DFT results

| compound | symmetry | method | result |
|---|---|---|---|
| ordered MnIn0.5Ga0.5O3 | R3, no. 146 | r2SCAN+U | average Bader charge of Mn 1.79 e; average Bader charge of In 1.95 e; average Bader charge of Ga 2.00 e; average Bader charge of O -1.25 e |
| Ti8CN2 | C2/m | r²SCAN | average Bader charge of Ti 0.79 e; average Bader charge of C -2.39 e; average Bader charge of N -1.97 e |
| Rb2SbBr6 | Fm-3m, no. 225 | r2SCAN+rVV10 | average Bader charge of Rb 0.87 e; average Bader charge of Sb 1.57 e; average Bader charge of Br -0.55 e |
| ordered Hf0.25Ti0.75Ga | Pmma, no. 51 | r²SCAN | average Bader charge of Hf 0.87 e; average Bader charge of Ti 0.96 e; average Bader charge of Ga -0.94 e |
| SrMgZnF6 | P-31c, no. 163 | r²SCAN | average Bader charge of Sr 1.76 e; average Bader charge of Mg 1.79 e; average Bader charge of Zn 1.51 e; average Bader charge of F -0.84 e |
| NaMo3S3 | P63/m, no. 176 | r²SCAN | average Bader charge of Na 0.89 e; average Bader charge of Mo 0.75 e; average Bader charge of S -1.05 e |
| Mg4TiPd5 | P4/mmm, no. 123 | r²SCAN | average Bader charge of Mg 1.58 e; average Bader charge of Ti 1.40 e; average Bader charge of Pd -1.54 e |
| Zr3TiN | C2/m, no. 12 | r²SCAN | average Bader charge of Zr 0.47 e; average Bader charge of Ti 0.57 e; average Bader charge of N -1.97 e |